First-principles data

We ran r2SCAN+rVV10 on a freestanding (001)-oriented film of TiO2 in the α-PbO2 structure (Pbcn, 7 cation layers thick) (clean slab, indexed to a 4.5 × 5.5 × 4.9 Å bulk cell) (remark: not checked against measurements; these methods wrongly put other TiO2 phases below rutile) and found that its formation energy from the bulk rutile polymorph (P42/mnm) is 320.1 meV per cation and its bulk transformation energy from rutile (P42/mnm) to the polymorph from which the slab was cut is -26.6 meV per cation.